Ag2FeGeSe4 (Pmn21) by hybrid DFT (HSE06) (remark: not the ground state) → average electron effective mass 0.13 m₀
Rh5Al3 (Cmmm), under biaxial strain of +2% in the (010) plane by DFT (r2SCAN) → cell volume per atom 13.8 Å³/atom
Cd2MnReO6 (Fm-3m) by DFT (PBEsol) (remark: doubtful) → magnetic moment per atom 0.23 μB per atom
Au3Sn (Fm-3m) by DFT (LDA) → formation energy from the elements -0.05 eV per atom
Cs3TeO4F (I4/mcm) by DFT (PBEsol) → formation energy from the elements -1.74 eV per atom
Pb3WO6 (Fm-3m), at p = 3 GPa by DFT (r2SCAN) → directional harmonic mean hole mass ⟨1/m_h*⟩⁻¹ 0.297 m₀
In2Ga2N3As (P3m1), -1.6% axial strain in the [0001] direction by DFT (PBEsol) → calculated energy gap 0.00 eV
Ba2V2O5 (P4/mmm) by HISS → calculated energy gap 0.00 eV
Ba2BiTaO6 (Amm2) by MACE-MPA-0+D3(BJ) (machine-learned potential) → lowest zone-center optical phonon frequency (negative if imaginary) 26.62 cm-1
LaInSeTe (R3m) by PET-OMat-S (machine-learned potential) → cell volume per atom 35.1 Å³/atom
CoPd5 (R32), under biaxial strain of -1% in the (0001) plane by DFT (r2SCAN) → magnetic moment per atom 0.63 μB per atom
Nb2O5 (Pbam) by DFT (PBEsol) (remark: doubtful) → average electron effective mass 0.72 m₀ [measured: Nb2O5 (phase not stated): electron mass = 3 m_e (density-of-states)]
NiAgCu2In2 (P3m1) by hybrid DFT (HSE06) → formation energy from the elements -0.06 eV per atom
Ti3Te (Pm-3n) by r²SCAN+SOC → formation energy from the elements -0.38 eV per atom
LiCu2TaSeS3 (Ima2) by DFT (PBEsol) (remark: doubtful) → directional harmonic mean hole mass ⟨1/m_h*⟩⁻¹ 0.769 m₀
C4H10Se (P1) by DD-r²SCANH → calculated energy gap 6.57 eV
hexagonal Pd2Si, under biaxial strain of +1% in the (10-10) plane by HISS → calculated energy gap 0.00 eV [measured: unstrained Pd2Si (P-62m): band gap = 0 eV (a metal, no gap)]
LaAlF6 (Fm-3m), +1% uniaxial strain along [110] by rSCAN (remark: doubtful) → directional harmonic mean hole mass ⟨1/m_h*⟩⁻¹ 5.734 m₀
TiMnCo4 (F-43m), biaxially strained by +3% in the (001) plane, cell otherwise fixed by DFT (PBEsol) → elastic strain energy 24.37 meV per atom, average in-plane stress (tensile positive) 10.74 GPa
Cu4ZnCdAl2Te8 (Amm2), under biaxial strain of -0.5% in the (001) plane by DFT (r2SCAN) → lattice parameter a 8.490 angstrom, lattice parameter b 8.475 angstrom, cell parameter along the c axis 12.32 angstrom, theoretical density 5.644 g cm⁻³, average distance from each atom to its closest neighbor 2.593 angstrom, minimum first-shell coordination distance d_min of Cd 2.790 angstrom
Ir7RhNi2 (P3m1), +1.5% axial strain in the [0001] direction by DFT (r2SCAN) → lattice parameter a 2.698 angstrom, cell parameter along the c axis 21.64 angstrom, theoretical density 19.05 g cm⁻³, average distance from each atom to its closest neighbor 2.637 angstrom, minimum first-shell coordination distance d_min of Ni 2.568 angstrom, maximum distance from Ni to its first-shell neighbors 2.698 angstrom
RuGeO4 (Cmmm), fixed RuWO4 cell by LDA (VWN) → mean density of states in a window of roughly ±0.2 eV centred on E_F 0.627 states/eV per atom
Pu4BiN3 (Pm-3m) by PET-OMat-S (machine-learned potential) → longitudinal acoustic velocity (polycrystalline average) 3.616 km s⁻¹, transverse wave speed c_T in a polycrystalline solid 2.095 km s⁻¹, θ_D^el 253.4 K
TaS2 (R-3m) by DFT (LDA) → mean density of states in a window of roughly ±0.2 eV centred on E_F 0.549 states/eV per atom
CaTiMnP2 (I-4m2) by PET-OMat-S (machine-learned potential) (remark: doubtful: it relaxed to a cell whose proportions differ from the given one's by over 8%) → cell volume per atom 17.5 Å³/atom
Pd4AuCuSn2 (Pmmm), -1.5% biaxial strain in the (001) plane by DFT (PBEsol) → lowest zone-center optical phonon frequency (negative if imaginary) 54.58 cm-1
CuRuSi2 (P4/mmm) by PET-OMat-S (machine-learned potential) → cell volume per atom 13.0 Å³/atom
VFe4AlSi2 (R3m), -1.6% axial strain in the [0001] direction by CHGNet 0.3.0 (machine-learned potential) → elastic strain energy 1.807 meV per atom, uniaxial normal stress (compression negative) -3.257 GPa
3R-AgGaO2, +1.6% axial strain in the [0001] direction by hybrid DFT (HSE06) → calculated minimum vertical band gap 3.216 eV, elastic strain energy 3.716 meV per atom, uniaxial normal stress (compression negative) 6.264 GPa [measured: unstrained AgGaO2 (β, cristobalite structure, Pna21): band gap = 2.18 eV]
Mn2AlB2 MAB phase (Cmmm), +1% uniaxial strain along [001] by hybrid DFT (HSE06) → magnetic moment per atom 0.20 μB per atom
V4Cr (R-3m) by BEEF-vdW → cell volume per atom 13.0 Å³/atom
K2PbMnV2O8 (P-3m1), fixed K2BaMnV2O8 cell by hybrid DFT (HSE06) → magnetic moment per atom 0.36 μB per atom